crystal; space group; system; theory; remark; lowest energy barrier for long-range migration of interstitial H [eV]
Magnéli phase V6O11; -; -; r2SCAN+U (on a learned potential's structures, which DFT didn't relax again where its forces were small, with any size correction from that potential's own relaxations); -; 1.113
W7Mo; R-3m; ion: H, by: interstitial, directions: 1; r2SCAN (on a learned potential's structures, which DFT didn't relax again where its forces were small, with any size correction from that potential's own relaxations); -; 0.29
Mg4ZnO5; I4/m; ion: H, by: interstitial, directions: 1; r2SCAN (on a learned potential's structures, which DFT didn't relax again where its forces were small, with any size correction from that potential's own relaxations); -; 0.421
Sc5SbTe5; C2/m, no. 12; ion: H, by: interstitial, directions: 1; r2SCAN+rVV10 (on a learned potential's structures, which DFT didn't relax again where its forces were small, with any size correction from that potential's own relaxations); -; 0.23
ZnMnGeO4; Pnma, no. 62; -; r2SCAN+U (on a learned potential's structures, which DFT didn't relax again where its forces were small, with any size correction from that potential's own relaxations); -; 0.242
In2Ti2O7; C2/m, no. 12; -; r2SCAN (on a learned potential's structures, which DFT didn't relax again where its forces were small, with any size correction from that potential's own relaxations); -; 0.455
Ca2SnO4; Pbam, no. 55; -; r2SCAN (on a learned potential's structures, which DFT didn't relax again where its forces were small, with any size correction from that potential's own relaxations); -; 0.369
BaTb2O4; Pnma; -; r2SCAN (on a learned potential's structures, which DFT didn't relax again where its forces were small, with any size correction from that potential's own relaxations); -; 0.43
ScGa(PO4)2; Pmc21, no. 26; -; r2SCAN+U (on a learned potential's structures, which DFT didn't relax again where its forces were small, with any size correction from that potential's own relaxations); -; 0.249
Nd3FeO6; Cmc21, no. 36; -; r2SCAN+U (on a learned potential's structures, which DFT didn't relax again where its forces were small, with any size correction from that potential's own relaxations); here with no correction for the supercell's size; 0.389
neodymium iron garnet (Nd3Fe5O12); -; -; r2SCAN+U (on a learned potential's structures, which DFT didn't relax again where its forces were small, with any size correction from that potential's own relaxations); -; 0.496
LuGa(BO3)2; R-3, no. 148; -; r2SCAN (on a learned potential's structures, which DFT didn't relax again where its forces were small, with any size correction from that potential's own relaxations); -; 0.672
Ba2Sc2O5; Ima2; ion: H, by: interstitial, directions: 1; r2SCAN (on a learned potential's structures, which DFT didn't relax again where its forces were small, with any size correction from that potential's own relaxations); here with no correction for the supercell's size; 0.23
zircon-type LuVO4; -; -; r2SCAN (on a learned potential's structures, which DFT didn't relax again where its forces were small, with any size correction from that potential's own relaxations); here with no correction for the supercell's size; 0.375
ZnV2O4; I41/a, no. 88; -; r2SCAN+U (on a learned potential's structures, which DFT didn't relax again where its forces were small, with any size correction from that potential's own relaxations); -; 0.378
ordered Sn0.25Ge0.75O2; Immm, no. 71; -; r2SCAN (on a learned potential's structures, which DFT didn't relax again where its forces were small, with any size correction from that potential's own relaxations); -; 0.651